First-principles data

According to PBEsol, IrLu₆Te₂ [P-62m] has a density of 11.49 g/cm³, a mean distance to the nearest neighbour of 2.958 Å, a lattice constant a of 8.038 Å, a lattice constant c of 3.868 Å and a mean distance from Lu to its 2 nearest neighbours of 2.946 Å.
At the r2SCAN level, a neutral Pt-on-Ni antisite defect (site 1 of 3) in Ni₃PtO₆ [R3] (40-atom host supercell) shows a net spin moment of the cell of 0.000 μB and a largest spin moment on one atom of 1.605 μB.
According to r2SCAN, a neutral Lu vacancy in LuCu2O4 [I41/a] (28-atom cell) has a mean outward shift of the defect site's first shell of neighbours of 0.199 Å and a largest shift of a host atom of 0.246 Å.
At the r2SCAN level, Ir₂LaMgGe₂ (10-10) [P-3m1] (3.7 Å slab) shows a density of states within about 0.2 eV of the Fermi level of 0.527 states/eV per atom.
According to r2SCAN, PtCs₂F₄Cl₂ (100) [I4/mmm] (3.5 Å slab) has a surface energy of 0.2 J/m².
According to vdW-DF-cx, WHfO₄ (100) [P4/nmm] (5.3 Å slab) (remark: doubtful: the cells may differ in a second way, such as a distortion that only some of them made, so their differences needn't come from the stated change) has a calculated band gap of 0.0 eV.
According to r2SCAN+D3(BJ), a sheet of ScSeCl [Pmmn] (1 layer) has an electron affinity of 4.6 eV.
At the SevenNet-0 (machine-learned potential) level, HfFe₂PbO₆ [Amm2] (remark: not the ground state) shows a shear modulus (Hill average) of 21.08 GPa, a Young's modulus (Hill average) of 57.30 GPa and a Poisson's ratio (Hill average) of 0.359.
According to r2SCAN, a neutral F interstitial in Sc2Ga2AlN5 [R3m] (40-atom cell) has a calculated gap between filled and empty levels of 0.000 eV.
At the PET-OMat-S (machine-learned potential) level, Mo₃V₂Nb₄ (10-10) [P-3m1] (15.5 Å slab) shows a surface energy of 2.5 J/m².
At the LDA level, substitutional As on the Te site (site 3 of 3) in Mo₄S₂Se₃Te₃ [P1] (1 in every 6 substituted) (remark: doubtful: it includes the strain energy of another functional's geometry) shows a substitution energy of 0.7 eV.
At the r2SCAN level, CuZrHfSi₄ (001) [Cmcm] (3.7 Å slab) shows a density of states within about 0.2 eV of the Fermi level of 0.435 states/eV per atom.
According to HSEsol, Mo₂Ta₅ (001) [I4/mmm] (11.4 Å slab) (remark: doubtful: it includes the strain energy of another functional's geometry) has a surface energy of 3.2 J/m².
At the HSE06 level, a (100)-oriented film of Ni₂CoTa (thickness ~7 Å, Fe replacing the outermost Co atoms) (remark: doubtful) shows a work function of 4.5 eV.
At the rev-vdW-DF2 level, an isolated sheet of ReMoS₄ [Pm] (1L) shows an ionization energy of 4.6 eV.
According to HSE06, HfCdF₆ (001) [Fm-3m] (8.4 Å slab) has a mean distance to the nearest neighbour of 2.020 Å, a distance between the film's outermost nuclei of 8.458 Å and a shortest distance between two atoms of 1.901 Å.